First-principles data

G0W0@ωB97X-D3(BJ)//ωB97X-D3(BJ) predicts that gaseous PtMe(cod) (name: (1,5-cyclooctadiene)(methyl)platinum) (remark: not checked against measurements) has a binding energy of occupied level 19, counted from the highest, with levels of like energy grouped of 15.8 eV, a binding energy of occupied level 20, counted from the highest, with levels of like energy grouped of 16.8 eV, a binding energy of occupied level 21, counted from the highest, with levels of like energy grouped of 17.6 eV, a binding energy of occupied level 22, counted from the highest, with levels of like energy grouped of 18.4 eV, a binding energy of occupied level 23, counted from the highest, with levels of like energy grouped of 19.9 eV and a binding energy of occupied level 24, counted from the highest, with levels of like energy grouped of 20.5 eV.

HSE06 + one-dimensional multiphonon theory predicts that nitrogen incorporated on the oxygen sublattice ($\mathrm{N_{O}}$) in zircon (O$_4$SiZr) (total magnetic moment 1 μB for q = 0 and 0 μB for q = -1) (remark: from an extrapolated curve; other routes probably dominate; such values missed their lab check badly, and real capture can be far faster) has a direct non-radiative multiphonon capture cross-section for holes at 300 K, defect initially in charge state -1 of 2.8e-16 cm², a direct non-radiative multiphonon capture cross-section for holes at 150 K, defect initially in charge state -1 of 2.1e-16 cm², a direct non-radiative multiphonon capture cross-section for holes at 450 K, defect initially in charge state -1 of 5.4e-16 cm², a hole trapping coefficient at 300 K via direct multiphonon emission, trap charge state -1 prior to capture of 1.7e-09 cm³/s and an activation energy of the hole capture cross section near 300 K for charge state -1 of 0.03 eV.

GGA-PBEsol gives the clean distorted cubic TaN(100) surface with an adsorbed Re_4 cluster (lowest in energy among the heaped or upright isomers) (remark: a soft, vacancy-free slab, unlike the real crystal) a minimum Re–Re distance within the cluster of 2.37 Å, a d$_{min}$(N_surf) of 2.00 Å, a total Bader charge of the cluster of -0.56 e, a Hirshfeld-partitioned net spin moment on the supported cluster of 0.0 μB and a binding energy of the cluster to the surface, relative to the free cluster in the same frozen geometry (positive if bound) of 12.56 eV.

rev-vdW-DF2 predicts that the reaction Ti(CH3CH(CH3)O)* → Ti(CH3C(CH3)O)* + H* on Si/Ti-terminated Ti5Si3(0001) (remark: this method missed its lab check; the program warned about an electronic state) has an activation energy from the adsorbed reactant of 0.34 eV.

GGA-PBEsol gives a 5-atom Rh cluster on α-cristobalite SiO2(101) with 4.9 single silanols per nm² (lowest form found, unreacted with the surface) (remark: the same calculation in r2SCAN+rVV10 missed its lab check; may include a change of the surface itself; the intact adatom is only metastable; rests on an intact structure that is metastable against reacting with the surface; a cluster changed between flat and heaped in this method) an island binding energy per atom with respect to well-separated adatoms (> 0 if bound) of 1.91 eV and a detachment energy of one atom to an isolated adatom of 2.71 eV.

RPBE//rev-vdW-DF2 predicts that the reaction Si3H8* → SiH3SiHSiH3* + H* on Co/Si-terminated CoSi(100) precovered with 0.6 iPr-dad per nm² (1.56 nm² cell, iPr-dad: 1,4-diisopropyl-1,4-diazabutadiene) (remark: an adsorbate has partly split; an adsorbed state may be short-lived; it may split as it lands) has an activation energy from the adsorbed reactant of 0.31 eV.

dielectric-dependent range-separated hybrid r2SCAN predicts that Pb substituting for N in free-standing single-layer h-BN (remark: the conduction band edge is a weakly bound state; such values missed their lab check) has a double donor level (1+/2+) below E$_c$ of 7.84 eV, a donor level (0/1+) below E$_c$ of 5.00 eV and an acceptor level (1−/0) below E$_c$ of 2.49 eV.

DD-r2SCAN gives a defect pair of aluminum on a lattice site and selenium on a lattice site ($\mathrm{Al_{Si}}$–$\mathrm{Se_{Si}}$) in Si (lowest formation energy configuration for each q) a defect relaxation volume for q = 0 of 8.8 Å3, a rate of change of formation energy with (001) in-plane biaxial tensile strain at charge 0 of -68 meV/%, a rate of change of the formation energy with uniaxial-stress tensile strain along [110], q = 0, lowest value over orientations of -51 meV/% and a strain derivative of the defect formation energy for uniaxial stress along [110] (tensile strain positive), charge state 0, maximum over defect orientations of -13 meV/%.

RPBE at r2SCAN's lattice gives a defect pair of aluminum incorporated on the magnesium sublattice and a hydrogen interstitial ($\mathrm{Al_{Mg}}$–$\mathrm{H_{i}}$) in MgO (charge 0, Cs symmetry, local vibrational mode: the 3rd highest of 4) a harmonic frequency calculated in the 78-atom host supercell with one k-point of 1513 1/cm.

r²SCAN predicts that an In atom (neighbours O at 2.13, 2.17, 2.19, 2.22 and 2.33 Å; H at 1.91 Å; nearest metal In at 3.25 Å; 1.91 Å from the defect) at an O vacancy holding one H (charge +1; as H on metal; the missing O was bonded to 4 In; nearest metals In at 2.1 Å, In at 2.1 Å, In at 2.4 Å, In at 2.5 Å and In at 3.5 Å) in amorphous In$_2$O$_3$ (a-In$_2$O$_3$) (remark: such values missed their lab check, which had only other elements; a learned potential made the glass) has a ¹¹⁵In quadrupolar coupling constant C_Q of -153 MHz and a quadrupole asymmetry parameter η of 0.79.

HSE06-D3//r2SCAN+rVV10 predicts that OH adsorbed on fluorinated α-Al2O3(1-102), with 8.2 terminal F and 8.2 bridging F per nm² (coverage 0.82 per nm², intact) (remark: not checked against measurements; the gap nearly closes, so it's sensitive to the cell and method; the surface is metastable, as it has a lower form; a bond of the surface opens) has an adsorption energy, defined as E(adsorbate/surface) − E(surface) − E(free adsorbate) of -1.18 eV.

r2SCAN+rVV10 with HSE06 band edges gives chlorine incorporated on the sulfur sublattice ($\mathrm{Cl_{S}}$) in rhombohedral MoS$_2$ (at the 3a Wyckoff position with 3 Mo nearest neighbours, average distance 2.40 Å) (remark: unreliable, as a larger cell changes the relaxation energy greatly; this method missed its lab check on levels) a lattice reorganization energy λ (h⁺ capture, initial q = 0) of 0.10 eV.

r2SCAN ΔSCF on HSE06 geometries gives an O atom (bonded to 1 H at 0.97 Å and 3 Al at 1.91 to 1.99 Å; bonded to the added H; 4.6 Å into the amorphous Al2O3 from the interface) at interstitial H (charge +1; 3.6 Å into the amorphous Al2O3 from the interface) in a stack of amorphous Al2O3 on amorphous In3GaZn2O8 (remark: atoms' shifts narrowly missed their lab check; one small model of the interface; includes a wider rearrangement of the stack) an E$_B$ − ⟨E$_B$⟩ for O 1s (average taken inside the amorphous Al$_2$O$_3$ without the defect) of 2.31 eV.

HSE06 on r2SCAN geometries gives an O atom (bonded to 2 In and 1 Ga; 3.53 Å from the defect) at an O vacancy (charge +2; the missing O was bonded to 1 In and 2 Ga; nearest metals Ga at 2.4 Å, In at 2.5 Å, Ga at 2.5 Å, In at 3.1 Å and Ga at 3.6 Å) in amorphous In-Ga-O with In:Ga = 1:2 (remark: such values missed their lab check; a learned potential made the glass; includes a lasting rearrangement of the glass) an electric quadrupole coupling constant C_Q of the O-17 nucleus of 5.63 MHz.

r2SCAN on HSE06 geometries predicts that a defect pair of arsenic incorporated on the silicon sublattice and fluorine incorporated on the carbon sublattice ($\mathrm{As_{Si}}$–$\mathrm{F_{C}}$) in 4H-CSi (P6$_3$mc) (4H polytype, charge +1, spin 1/2, on the hexagonal site of Si and the quasi-cubic site of C, about C1 symmetry, nucleus: Si with 4 C at 1.88 to 1.90 Å, 3.11 Å from the atom with the most spin) (remark: the isotropic part lacks core polarization) has a Si-29 contact hyperfine constant of -28.5 MHz and a ²⁹Si anisotropic hyperfine parameter b (with A∥ = a + 2b) of -1.94 MHz.

PBEsol on HSE06 geometries gives a defect pair of beryllium incorporated on the gallium sublattice and silicon incorporated on the gallium sublattice ($\mathrm{Be_{Ga}}$–$\mathrm{Si_{Ga}}$) in β-Ga$_2$O$_3$ (C2/m) (charge +1, spin 1/2, on the Ga site with 4 O at a mean 1.84 Å and the Ga site with 4 O at a mean 1.84 Å, about Cs symmetry, nucleus: O with 1 Be at 1.60 Å and 2 Ga at 1.83 to 1.93 Å, 2.7 Å from the atom with the most spin, mean of 2 alike) a ¹⁷O A$_{iso}$ of -3.89 MHz, a ¹⁷O dipolar hyperfine coupling T (A∥ = a$_{iso}$ + 2T) of -11.9 MHz, a ¹⁷O quadrupole coupling constant of 4.47 MHz and an atomic spin population (Voronoi partitioning) of 0.075 electrons.

ωB97M-V/SMD//B3LYP-D4 predicts that the aqueous cleavage of the Si-Br bond of Si(SiH3)3-Br (a cluster model of silicon after a halogen's etch) by water (6 further explicit waters, in pure water, associative path) (remark: this method missed its lab check; the change with temperature is unreliable; rough, as its top isn't a saddle) has a Gibbs free energy barrier at 80 °C (largest rise from the reactants or any preceding minimum) of 34.5 kJ/mol, a lg(k/s⁻¹) per bond from Eyring theory in pure H2O at 80 °C of 7.8, a Gibbs free energy barrier at 160 °C (largest rise from the reactants or any preceding minimum) of 47.5 kJ/mol and a lg(k/s⁻¹) per bond from Eyring theory in pure H2O at 160 °C of 7.2.

optB88-vdW//rev-vdW-DF2 predicts that H$_2$O$_2$* → OOH* + H* on Ir(111) precovered with 2.9 PF$_3$/nm² (surface cell area 1.03 nm²) (remark: the same calculation in rev-vdW-DF2 missed its lab check on clean surfaces' barriers; any barrier to entering the layer is left out; a reactant or product has no intact minimum; further bonds break past the saddle) has an apparent activation energy relative to the gas-phase reactant of -0.05 eV.

PBE0-D3(BJ) on r2SCAN+rVV10 geometries predicts that the reaction Ga-O + CH3OH → Ga-OCH3 + H-O of one molecule with one Ga-O bond in non-crystalline InGaZnO$_4$ (one typical site, d(Ga–O) = 2.01 Å, ∠Ga–O–X = 89°, 106° and 126° to this bond, attacked Ga coordination 5 O, leaving O coordination 2 Ga + 2 Zn) (remark: the same calculation in r2SCAN+rVV10 missed its lab check on reaction energies; a learned potential made the glass; other bonds change too; the search is unsure in glasses with a metal; the molecule falls apart with no barrier; includes a lasting rearrangement of the glass) has a reaction energy relative to the gas-phase molecule and the pristine glass (negative = exothermic) of 1.42 eV.

transition-state theory on ωB97M-V//r2SCAN+rVV10 predicts that the reaction N-H* + SiHCl3 → N-SiHCl2* + HCl (first ligand exchange) on NH$_2$/NH-terminated β-Si$_3$N$_4$(0001) (6.0 NH$_2$ nm⁻², 6.0 NH nm⁻²) (1.50 nm² surface cell) (remark: r2SCAN+rVV10 missed its lab check on barriers; a lower path may exist) has a base-10 logarithm of the rate constant (s⁻¹) at 100 °C, with the adsorbed state as the initial state of 5.1 and a base-10 logarithm of the rate constant (s⁻¹) at 200 °C, with the adsorbed state as the initial state of 6.5.

r2SCAN+rVV10//rev-vdW-DF2 predicts that Si3H8 adsorbed on Si-terminated TaSi2(10-12) precovered with 7.9 CH3 per nm² (1.53 nm² cell) (remark: the same calculation in rev-vdW-DF2 missed its lab check on clean surfaces; the surface itself rearranges; the layer rearranges into a lower form than its reference; an adsorbed state may be short-lived; it may split as it lands; the layer has a lower arrangement that the search missed) has an energy of adsorption (negative = exothermic) of -0.39 eV.

transition-state theory on r2SCAN+rVV10 gives an isolated Al adatom at the B-type step (triangular microfacet) on Ag(111) (remark: this method missed its lab check on barriers; the adatom is metastable, as it's lower once it enters or rearranges the surface; only a scale, as the barrier is under 3 kT) a terrace hopping rate per path at 25 °C of 5.9e+11 s⁻¹, a terrace hopping rate per path at 100 °C of 8e+11 s⁻¹, a terrace hopping rate per path at 250 °C of 1.1e+12 s⁻¹ and a terrace hopping rate per path at 400 °C of 1.4e+12 s⁻¹.

ωB97M-V/C-PCM//B3LYP-D4 gives the aqueous cleavage of the Si-N bond of SiF3-N(SiH3)2 (a cluster model of silicon nitride) by OH⁻ (2 further explicit waters, etchant at 1 mol/L, associative path) (remark: this method missed its lab check; ωB97M-V's Si-N barriers are far below those from measured etch rates) a Gibbs free energy barrier at 25 °C (largest rise from the reactants or any preceding minimum) of 80.9 kJ/mol and a lg(k/s⁻¹) per bond from Eyring theory at 25 °C and c(etchant) = 1 mol/L of -1.4.

r²SCAN gives O_i near the SiO$_2$/Al$_{0.25}$Ga$_{0.75}$N interface, both polar faces of Al$_{0.25}$Ga$_{0.75}$N (2.4 Å into the Al0.25Ga0.75N from interface 2, the N face, (000-1), of Al0.25Ga0.75N against SiO2, bonded to 2 Al + 2 Ga at charge +2, bonded to 2 Al + 1 Ga at charge -2) (remark: one site in one model; a metastable level in HSE06; includes a wider rearrangement of the stack; the defect moves or rebonds away from this site; its depth differs with its charge; the same calculation in HSE06 missed its lab check) a Fermi level position above the Al$_{0.25}$Ga$_{0.75}$N VBM where the stable charge state changes between +2 and +1 of 1.14 eV and a Fermi level position above the Al$_{0.25}$Ga$_{0.75}$N VBM where the stable charge state changes between +1 and 0 of 0.91 eV.

r2SCAN+rVV10 gives the reaction Ti-O + H2 → Ti-H + H-O of one molecule with one Ti-O bond in non-crystalline SrTiO$_3$ (one typical site, d(Ti–O) = 1.74 Å, ∠Ti–O–X = 111°, 127° and 142° to this bond, attacked Ti coordination 5 O, leaving O coordination 1 Ti + 3 Sr) (remark: a learned potential made the glass; other bonds change too) a zero-point energy correction to the pre-reaction complex energy (relative to the free gas and the empty glass) of 0.17 eV.

r²SCAN gives GaN (F$\bar{4}$3m) (under uniaxial tension along [100], all other stress components relaxed) (remark: past the first instability in r2SCAN) a strain energy at 35% tensile strain of 889.3 meV/atom, a strain energy at 37.5% tensile strain of 1006.7 meV/atom, a strain energy at 40% tensile strain of 1127.0 meV/atom, a strain energy at 42.5% tensile strain of 1248.6 meV/atom, a strain energy at 45% tensile strain of 1369.6 meV/atom and a strain energy at 47.5% tensile strain of 1488.4 meV/atom.

r²SCAN gives a defect pair of nitrogen incorporated on the oxygen sublattice and titanium incorporated on the zirconium sublattice ($\mathrm{N_{O}}$–$\mathrm{Ti_{Zr}}$) in baddeleyite (O$_2$Zr) (charge -1, on the O site with 4 Zr at 2.15 to 2.27 Å, atom: Zr with 6 O at 2.06 to 2.28 Å and 1 N at 2.17 Å, 2.2 Å from the defect) a ground-state Bader charge of Zr of 2.60 e and a Zr Bader charge variation ΔQ with respect to the perfect lattice of -0.06 e.

rev-vdW-DF2 gives CHCCHCHCC adsorbed on Rh(100) (remark: this method missed its lab check) a formation energy (reference species: CH$_4$(g), H$_2$(g)) of 5.33 eV.

GGA-PBEsol gives the tetragonal (P42/nmc) phase of Hf$_{0.75}$Zr$_{0.25}$O$_2$ doped with Sc on 6.25% of cation sites, with 1.56% of the O sites vacant for charge compensation (fully relaxed, single Hf$_{23}$Zr$_7$Sc$_2$O$_{63}$ SQS) (remark: the same calculation in r2SCAN+rVV10 missed its lab check) a total energy difference with respect to the polar Pca2_1 polymorph of 42.8 meV per formula unit.

r2SCAN on HSE06 geometries gives La on Hf's site next to Ta on Hf's site in HfZrO4 (Pc) (polar orthorhombic phase, Hf and Zr in alternate (001) planes, charge +1, spin 1/2, about C1 symmetry, nucleus: O with 1 O at 2.08 Å, 2 Hf at 2.21 to 2.25 Å and 2 Zr at 2.22 to 2.33 Å, 2.08 Å from the atom with the most spin) (remark: a lower, rearranged state exists) a ¹⁷O quadrupole coupling constant of -5.86 MHz and an atomic spin population (Voronoi partitioning) of 0.384 electrons.

r2SCAN + harmonic transition-state theory gives hydrogen hopping between interstitial positions in Ta (P4$_2$/mnm) (near-isotropic diffusion, taken in the slowest direction, tunnelling not included) (remark: this method missed its lab check on activation energies) a log₁₀[D(100 °C)/(m² s⁻¹)] of -12.9, a log₁₀[D(400 °C)/(m² s⁻¹)] of -9.8, a log₁₀[D(800 °C)/(m² s⁻¹)] of -8.5, an effective activation energy of diffusivity, −k$_B$ d(ln D)/d(1/T), at 400 °C of 0.50 eV and a base-10 logarithm of the Arrhenius prefactor for diffusion in m²/s at 400 °C of -6.1.

r²SCAN gives a defect pair of germanium on a lattice site and a carbon interstitial ($\mathrm{Ge_{C}}$–$\mathrm{C_{i}}$) in C (Fd$\bar{3}$m) (charge -1, Cs symmetry, atom: the defect's C, with 3 C as neighbours) (remark: the defect has a further local mode, which wasn't calculated) an Einstein frequency along the stiffest axis (all other atoms fixed) of 1475 1/cm, an Einstein wavenumber along the intermediate principal axis (all other atoms fixed) of 1306 1/cm and a single-atom vibrational frequency in the softest direction with all other atoms frozen of 571 1/cm.